Simulation summary

monoclinic ZrO2, N-for-O substitution, oxygen site having 3 zirconium neighbours, mean distance 2.09 Å, excess of spin-up over spin-down worth 1 μB at charge 0 and 0 μB at charge -1, charge -1 relaxed to a metastable form; HISS (remark: one charge is never the lowest (negative U); such values missed their lab check); energy released on relaxing charge state 0 from the equilibrium geometry of charge state -1 to its own 1.28 eV; Huang–Rhys factor in charge state 0, starting from the geometry of charge state -1 28; energy of the effective phonon mode at charge 0, 1D configuration coordinate for the 0/-1 transition 40 meV; energy released on relaxing charge state -1 from the equilibrium geometry of charge state 0 to its own 1.26 eV; Huang–Rhys factor in charge state -1, starting from the geometry of charge state 0 26; energy of the effective phonon mode at charge -1, 1D configuration coordinate for the 0/-1 transition 42 meV
cubic Sc2O3 (Ia-3), N on O's site, net spin 1 μB at charge +4 and 2 μB at charge +3, in a metastable form at charge +4; HSE06 (remark: may be a broken-symmetry spin state; one charge is never the lowest (negative U); an unsure charge correction; one charge would lose its carrier to a band; such values missed their lab check); energy released on relaxing charge state +4 from the equilibrium geometry of charge state +3 to its own 0.66 eV; Huang–Rhys factor in charge state +4, starting from the geometry of charge state +3 13; energy of the effective phonon mode at charge +4, 1D configuration coordinate for the +4/+3 transition 38 meV; energy released on relaxing charge state +3 from the equilibrium geometry of charge state +4 to its own 1.41 eV; Huang–Rhys factor in charge state +3, starting from the geometry of charge state +4 26; energy of the effective phonon mode at charge +3, 1D configuration coordinate for the +4/+3 transition 49 meV
β-Ga2O3 (C2/m), P on O's site, on the O site with 3 Ga neighbours at a mean 1.91 Å, net spin 0 μB at charge +3 and 1 μB at charge +2, in a metastable form at charge +3; HSE06 (remark: it has rearranged away from the named sites; one charge is never the lowest (negative U); such values missed their lab check); energy released on relaxing charge state +3 from the equilibrium geometry of charge state +2 to its own 2.49 eV; Huang–Rhys factor in charge state +3, starting from the geometry of charge state +2 37; energy of the effective phonon mode at charge +3, 1D configuration coordinate for the +3/+2 transition 66 meV; energy of the effective phonon mode at charge +2, 1D configuration coordinate for the +3/+2 transition 35 meV
alpha-Al2O3, As-for-O substitution, net magnetization 1 μB (q = 0), 0 μB (q = -1); DD-r²SCAN (remark: such values missed their lab check); energy released on relaxing charge state 0 from the equilibrium geometry of charge state -1 to its own 1.21 eV; Huang–Rhys factor in charge state 0, starting from the geometry of charge state -1 17; energy of the effective phonon mode at charge 0, 1D configuration coordinate for the 0/-1 transition 62 meV; energy released on relaxing charge state -1 from the equilibrium geometry of charge state 0 to its own 1.23 eV; Huang–Rhys factor in charge state -1, starting from the geometry of charge state 0 17; energy of the effective phonon mode at charge -1, 1D configuration coordinate for the 0/-1 transition 64 meV